DFT results

CuTe2I (P21/c)
functional: r2SCAN+D3
density ρ: 5.89 g/cm3
decomposition energy (negative if stable): -24 meV per atom

HfRuPt2 (P4/mmm)
functional: r²SCAN
density ρ: 17.80 g/cm3
E_coh: 6.88 eV atom⁻¹
Fermi-level density of states: 0.59 per eV per atom

AgSrF4 (I4/mcm)
functional: PBE
density ρ: 4.65 g/cm3
decomposition energy (negative if stable): -6 meV per atom
E_coh: 4.01 eV atom⁻¹

CsCl-type ZrZn
functional: r²SCAN
density ρ: 7.09 g/cm3
decomposition energy (negative if stable): -30 meV per atom
E_coh: 3.90 eV atom⁻¹
Fermi-level density of states: 0.16 per eV per atom

V2Al (Immm)
functional: r²SCAN
density ρ: 4.96 g/cm3
decomposition energy (negative if stable): 29 meV per atom
E_coh: 4.57 eV atom⁻¹
Fermi-level density of states: 0.71 per eV per atom

NiOsSe4 (P21/c)
functional: r²SCAN
density ρ: 8.65 g/cm3
decomposition energy (negative if stable): 8 meV per atom
E_coh: 4.10 eV atom⁻¹
Fermi-level density of states: 0.05 per eV per atom

BeBCN3 (Cmc21)
functional: r²SCAN
density ρ: 2.57 g/cm3
decomposition energy (negative if stable): 42 meV per atom
E_coh: 6.14 eV atom⁻¹

V5Te4 (C2/m)
functional: r²SCAN
density ρ: 6.29 g/cm3
decomposition energy (negative if stable): 27 meV per atom
E_coh: 4.14 eV atom⁻¹
Fermi-level density of states: 0.16 per eV per atom

SrPdSi3 (I4mm)
functional: r²SCAN
density ρ: 4.97 g/cm3
E_coh: 4.51 eV atom⁻¹
Fermi-level density of states: 0.314 per eV per atom

RbW3O8 (P-3m1)
functional: r²SCAN
density ρ: 5.84 g/cm3
decomposition energy (negative if stable): 153 meV per atom
E_coh: 6.10 eV atom⁻¹

PmAu5Zn (I-4m2)
functional: r²SCAN
density ρ: 14.86 g/cm3
decomposition energy (negative if stable): -9 meV per atom
Fermi-level density of states: 0.37 per eV per atom

Ca2CoO2Br2 (I4/mmm)
functional: r2SCAN+U+rVV10
density ρ: 4.32 g/cm3
decomposition energy (negative if stable): 10 meV per atom

BiCl3 (Cmc21)
functional: r2SCAN+D4
density ρ: 4.93 g/cm3
experiment: BiCl3 (phase not stated): density 4.75 g/cm³ (298 K)

LiCr3O6 (R3)
functional: r2SCAN+U
density ρ: 4.60 g/cm3
Fermi-level density of states: 0.403 per eV per atom

HfPtAl (P63/mmc)
functional: r²SCAN
density ρ: 13.00 g/cm3
decomposition energy (negative if stable): 117 meV per atom
E_coh: 6.21 eV atom⁻¹
Fermi-level density of states: 0.39 per eV per atom

MgCl2 (Pnma)
functional: vdW-DF-cx
density ρ: 2.39 g/cm3
decomposition energy (negative if stable): 12 meV per atom
experiment: MgCl2 (rhombohedral, R-3m): density 2.32 g/cm³

Mn2CuGa (F-43m)
functional: r2SCAN+rVV10
density ρ: 7.61 g/cm3
E_coh: 3.68 eV atom⁻¹
Fermi-level density of states: 0.455 per eV per atom

rhombohedral titanium(III) fluoride
functional: r²SCAN
density ρ: 3.10 g/cm3
decomposition energy (negative if stable): -180 meV per atom
E_coh: 5.48 eV atom⁻¹
experiment: density 3 g/cm³ (powder), cohesive energy 5.36 eV per atom (heats of formation)

A15 V3Au
functional: r²SCAN
density ρ: 9.97 g/cm3
E_coh: 4.48 eV atom⁻¹
Fermi-level density of states: 1.23 per eV per atom

Tl2Hg3Te4 (C2/c)
functional: r²SCAN
density ρ: 8.17 g/cm3
decomposition energy (negative if stable): 7 meV per atom
E_coh: 1.88 eV atom⁻¹

Li4AlSbO6 (C2)
functional: r²SCAN
density ρ: 4.25 g/cm3
decomposition energy (negative if stable): -10 meV per atom
E_coh: 4.81 eV atom⁻¹

FeSO5 (P-1)
functional: r2SCAN+U
density ρ: 2.24 g/cm3

Nb2Mn3Fe (P63/mmc)
functional: r²SCAN
density ρ: 8.11 g/cm3
E_coh: 4.56 eV atom⁻¹
Fermi-level density of states: 0.753 per eV per atom

cadmium germanium diphosphide chalcopyrite
functional: r2SCAN+rVV10
density ρ: 4.62 g/cm3
decomposition energy (negative if stable): -24 meV per atom
E_coh: 3.28 eV atom⁻¹
experiment: density 4.62 g/cm³ (chalcopyrite, from lattice constants)